Computed values

crystal, system, method, distance between the silver solute and its closest molybdenum neighbor [Å], atoms-in-molecules (AIM) charge of the Ag solute atom [e], Voronoi cell volume of the Ag solute [Å^3]
Ag at the Σ7 (321)/[-111] symmetric tilt GB in bcc Mo, "most stable site, one solute atom per 0.93 nm²", r2SCAN, 2.77, -0.48, 19.2